Computed values

Compound	Symmetry	Case	Functional	Remark	Result
CoCu3	R-3m, no. 166	-	PBE	-	density of states within about 0.2 eV of the Fermi energy 0.620 states/eV per atom; average Fermi velocity 4.502 10⁵ m/s; spin polarization P close to the Fermi level -47.10 %; maximum site-projected spin moment 1.552 μB
ZrNb2CN2	I4/mmm, no. 139	ε_biax = +3% in the (110) plane	revTPSS	-	density of states within about 0.2 eV of the Fermi energy 0.424 states/eV per atom
CuBiO2	P4mm, no. 99	2 GPa	PBEsol	-	density of states within about 0.2 eV of the Fermi energy 0.176 states/eV per atom; average Fermi velocity 5.408 10⁵ m/s
TiSi	Cmmm, no. 65	under biaxial strain of +1% in the (010) plane, other dimensions fixed	PBE	-	density of states within about 0.2 eV of the Fermi energy 0.546 states/eV per atom; average Fermi velocity 4.384 10⁵ m/s; E_strain 2.975 meV/atom; ⟨σ∥⟩ (tension positive) 3.165 GPa
SnSi3C2Ge2	Pmm2, no. 25	uniaxial [010] strain of -1.5%	PBEsol	-	density of states within about 0.2 eV of the Fermi energy 0.243 states/eV per atom; E_strain 1.681 meV/atom; uniaxial tensile stress (negative in compression) -2.151 GPa
MnHg2Ga2	Fmmm, no. 69	with the lattice vectors of MnHg2Sn2	PBE	-	density of states within about 0.2 eV of the Fermi energy 0.425 states/eV per atom; spin polarization P close to the Fermi level -48.59 %; maximum site-projected spin moment 1.872 μB
AgAuCu2Sn4	P3m1, no. 156	-	WC	-	density of states within about 0.2 eV of the Fermi energy 0.374 states/eV per atom
AuIn2Sn2	Aea2, no. 41	under biaxial strain of +4.5% in the (001) plane, other dimensions fixed	PBE	doubtful	density of states within about 0.2 eV of the Fermi energy 0.492 states/eV per atom
MnCoNiGe	F-43m, no. 216	-	PBE	-	density of states within about 0.2 eV of the Fermi energy 0.901 states/eV per atom; average Fermi velocity 3.003 10⁵ m/s; spin polarization P close to the Fermi level -45.66 %; maximum site-projected spin moment 3.198 μB
CaZn2Ga2	P4/nmm, no. 129	-	AM05	-	density of states within about 0.2 eV of the Fermi energy 0.321 states/eV per atom
LaMnRuSi2	I-4m2, no. 119	uniaxial [100] strain of -1.5%	r2SCAN	-	density of states within about 0.2 eV of the Fermi energy 0.307 states/eV per atom; spin polarization P close to the Fermi level 32.24 %; maximum site-projected spin moment 3.104 μB
LuTe3	-	sheet, on the lattice of YTe3	PBE	-	density of states within about 0.2 eV of the Fermi energy 0.259 states/eV per atom
RuIr	P-6m2, no. 187	ε_biax = -1% in the (0001) plane	PBE	-	density of states within about 0.2 eV of the Fermi energy 0.912 states/eV per atom; average Fermi velocity 5.502 10⁵ m/s; E_strain 6.523 meV/atom; ⟨σ∥⟩ (tension positive) -7.568 GPa
ZrGa	Pnma	-	PBEsol	-	density of states within about 0.2 eV of the Fermi energy 0.559 states/eV per atom
Rb2WCl6	Fm-3m, no. 225	with the lattice vectors of Cs2WCl6	PBEsol	-	density of states within about 0.2 eV of the Fermi energy 1.270 states/eV per atom
NiV2	Fm-3m, no. 225	-	PBEsol	-	density of states within about 0.2 eV of the Fermi energy 1.820 states/eV per atom; average Fermi velocity 2.450 10⁵ m/s; stiffness matrix element C11 199.9 GPa; stiffness matrix element C12 161.0 GPa; stiffness matrix element C44 -8.27 GPa
HfTa3C4	C2/m, no. 12	ε_biax = +2% in the (100) plane	PBE	-	density of states within about 0.2 eV of the Fermi energy 0.305 states/eV per atom
Sn7C	P-43m, no. 215	ε_biax = -1.5% in the (001) plane	r2SCAN	-	density of states within about 0.2 eV of the Fermi energy 0.256 states/eV per atom; E_strain 2.641 meV/atom; ⟨σ∥⟩ (tension positive) -0.973 GPa
WC-type MoP	-	under biaxial strain of -2.4% in the (0001) plane, other dimensions fixed	PBE	-	density of states within about 0.2 eV of the Fermi energy 0.355 states/eV per atom; average Fermi velocity 6.687 10⁵ m/s; E_strain 26.27 meV/atom; ⟨σ∥⟩ (tension positive) -12.49 GPa
MoVS3Se	P3m1	-	WC	-	density of states within about 0.2 eV of the Fermi energy 0.429 states/eV per atom; spin polarization P close to the Fermi level -31.36 %; maximum site-projected spin moment 0.458 μB
RuIr3Ni2Si3	P3m1	-3% uniaxial strain along [0001], other dimensions held	PBEsol	-	density of states within about 0.2 eV of the Fermi energy 0.665 states/eV per atom; E_strain 11.58 meV/atom; uniaxial tensile stress (negative in compression) -8.607 GPa
KCaWNbO6	F-43m, no. 216	7.5 GPa	r2SCAN	-	density of states within about 0.2 eV of the Fermi energy 0.224 states/eV per atom
BAlNSb	Pmm2, no. 25	12 GPa	LDA	-	density of states within about 0.2 eV of the Fermi energy 0.203 states/eV per atom; average Fermi velocity 8.065 10⁵ m/s
Al3N2P	P3m1, no. 156	-	PBE	-	density of states within about 0.2 eV of the Fermi energy 0.113 states/eV per atom